DFT results

Calculations on HgAl2O4 (Fd-3m) with r2SCAN meta-GGA yield a theoretical density of 7.00 g/cm^3, a ΔE vs. competing phases of 104 meV per atom and an E_coh per atom of 5.08 eV per atom.

Calculations on K3SbO (P1, No. 1) with r2SCAN meta-GGA yield a high-frequency dielectric constant ε∞ (r2SCAN) of 5.02.

With HSE06 hybrid DFT, we obtain for CdMg2S3 (Fdd2, No. 43) a heat of formation of -1.30 eV per atom.

With r2SCAN meta-GGA, we obtain for the (101) surface of Mg5Zn14AlO(OH)20F19 (P1) a γ_surf of 0.73 J/m².

With r2SCAN meta-GGA, we obtain for La3B3N (P-1, No. 2) an incompressibility of 67 GPa.

Calculations on Ga2BiLaO6 (Cmc2_1, No. 36) with r2SCAN meta-GGA yield a conduction-band density of states effective mass of 1.61 m0, a hole DOS mass of 2.74 m0, a smallest splitting between the lowest and next conduction bands near the conduction band minimum of 0.00 eV, an electron effective mass in the lightest direction of 0.56 m0, a largest principal value of the conduction-band effective mass tensor of 3.02 m0 and an energy separation between the CBM and the opposite-spin conduction band edge of 0.00 eV.

Calculations on BeZnPb4Si4O14 (P-4, No. 81) with r2SCAN meta-GGA yield an optical dielectric constant of 3.81, a min ω_opt(Γ) of 33 cm-1 and an ω_max(Γ) with LO–TO splitting of 1052 cm-1.

Calculations on Zr6ON6 (R3m) with r2SCAN meta-GGA yield an incompressibility of 241 GPa.

With r2SCAN meta-GGA, we obtain for V7Hg2 (I4/mmm) a theoretical density of 9.08 g/cm^3, an E_coh per atom of 3.68 eV per atom and a density of states at the Fermi level of 0.886 per eV per atom.

With r²SCAN+rVV10, against HSE06's band edges, we obtain for Te on I's site in CsZn3I7 (P3m1) a dopant acceptor ionisation energy from the valence-band edge of 0.86 eV and a depth of the deepest CTL from the closest band edge of 0.86 eV.

Calculations on Mo2FeNiSr2Ba2O12 (Pmmm, No. 47) with r²SCAN+U yield a maximum magnetic moment on an individual atom of 3.54 μ_B, a net magnetization of 0.00 T and an energetic preference for ferromagnetism over the lowest-lying alternative ordering of -10 meV per magnetic atom.

Calculations on Co2BeAl (Fm-3m) with GGA-PBEsol yield a net magnetic moment μ of 0.00 Bohr magnetons per atom.

Calculations on TaZr3Ca23RbO32 (Amm2, No. 38) with r2SCAN meta-GGA yield a shear elastic modulus of 69 GPa and a Young's modulus of elasticity of 170 GPa.

Calculations on the (103) surface of CaAu2Ge2 (I4/mmm) with r2SCAN meta-GGA yield a work function of 4.22 eV.

With r²SCAN+rVV10, we obtain for Al2TeSe2 (Cc, No. 9) a shear elastic modulus of 21 GPa and a Young's modulus of elasticity of 53 GPa.

Calculations on PbNiO3 (R-3) with HSE06 hybrid DFT yield a mean atomic volume of 11.9 Å3/atom.